{"compound": "Ru/o-Hf₀.₅Zr₀.₅O₂/Ru stack in short circuit ((111)-oriented Pca2_1 film, (0001)-oriented metal)", "system": "6 cation planes thick, ordered alloy, hcp Ru strained to fit the film, abrupt single-domain model, polarization counted from cubic fluorite, with Ta in place of all the outermost cations and 1/2 O added for each outermost cation at its top interface", "method": "r2SCAN+rVV10", "remark": "not checked against measurements; such voltages were far off in lab checks, mostly with the wrong sign", "internal bias voltage at zero displacement field (top minus bottom electron barrier height) [V]": -0.59}
{"compound": "Mo/o-Hf₀.₅Zr₀.₅O₂/Mo stack in short circuit ((001)-oriented Pca2_1 film, (110)-oriented metal)", "system": "single-domain ordered alloy 8 cation planes thick, atomically sharp interfaces, body-centered cubic molybdenum strained to the film, polarization measured from cubic fluorite, top contact with 1/2 additional oxygen atoms per outermost cation", "method": "r2SCAN+rVV10", "remark": "not checked against measurements; such voltages were far off in lab checks, mostly with the wrong sign", "internal bias voltage at zero displacement field (top minus bottom electron barrier height) [V]": -0.04}
{"compound": "W/o-Hf₀.₅Zr₀.₅O₂/W stack in short circuit ((001)-oriented Pca2_1 film, (110)-oriented metal)", "system": "8 cation planes thick, ordered alloy, bcc W strained to fit the film, single domain, polarization counted from cubic fluorite, with Si in place of all the outermost cations at its top interface", "method": "PBEsol on r2SCAN+rVV10 geometries", "remark": "not checked against measurements; an interface reacted; such voltages were far off in lab checks, mostly with the wrong sign", "internal bias voltage at zero displacement field (top minus bottom electron barrier height) [V]": -0.27}